Computed values

When 8H-SZn (ε_[0001] = -1%, uniaxial) is calculated with DFT (r2SCAN), the E_strained − E_unstrained is 0.868 meV/atom and the uniaxial stress (tension positive) is -1.336 GPa.
We ran MACE-MPA-0 (machine-learned potential) on C₂GePb₃ in P3m1 ((0001)-plane biaxial strain: +1.5%, cell clamped out of plane) and found that its E_strained − E_unstrained is 3.228 meV/atom and its mean in-plane stress σ∥ (positive = tensile) is 1.450 GPa.
We ran GFN1-xTB (tight binding) on In2GaAl2P5 in Cm (-1% biaxial strain in the (010) plane) and found that its E_strained − E_unstrained is 1.903 meV/atom and its mean in-plane stress σ∥ (positive = tensile) is -1.319 GPa.
When ordered NaAgSe₀.₅Te₀.₂₅S₀.₂₅ in I4mm (ε_[100] = -0.8%, uniaxial) is calculated with MACE-MPA-0 (machine-learned potential), the E_strained − E_unstrained is 0.141 meV/atom and the uniaxial stress (tension positive) is -0.251 GPa.